First-principles data

Formula & Space group & System & Method & Remark & Result \\
\hline
Cu4Al4Te3SeS4 & P1 & - & r2SCAN meta-GGA & - & ρ_calc 4.513 g/cm3; mean distance to the closest neighbouring atom 2.370 Å; unit-cell parameter a 5.630 Å; cell length b 5.640 Å; c-axis lattice parameter 11.03 Å; average distance d_avg from Se to the 4 nearest atoms 2.419 Å \\
NbPtS3Se & Pm & neutral S vacancy (site 1 of 3), 24-atom cell, from the pure elements & r²SCAN+D3(BJ) & - & E_f 1.26 eV \\
AuIn4Sb & R-3m & (11-20) surface, 9.2 Å film & OFR2 & doubtful & DOS within ~0.2 eV of EF 0.369 states/eV per atom \\
CN & Pnnm & substitutional As impurity at the C site, substituted fraction x = 1/16 & DFT (PBEsol) & - & net spin magnetisation per cell 1 Bohr magnetons; highest spin magnetic moment among all atomic sites 0.154 Bohr magnetons \\
La4GeAsS2 & P2/m & neutral vacant La site (next to 1 As, 2 Ge and 3 S), 32-atom simulation cell & HSE06 hybrid DFT & - & DOS within ~0.4 eV of EF 0.230 states/eV per atom \\
Y2NO & R-3m & substitutional Cl impurity at the N site, substituted fraction x = 1/7 & r2SCAN meta-GGA & - & DOS within ~0.4 eV of EF 0.255 states/eV per atom \\
Ba2ZnGa4Ge3 & P-4m2 & neutral Zn-on-Ge antisite (4-fold site), 30-atom cell & DFT (PBEsol) & - & DOS within ~0.4 eV of EF 0.306 states/eV per atom \\
BaPd4Bi2 & P42/mnm & neutral Pd-on-Ba antisite, 28-atom cell & r2SCAN meta-GGA & - & avg. 1NN radial relaxation around the defect (+ outward, − inward) -0.046 Å; largest displacement of a host atom 0.709 Å \\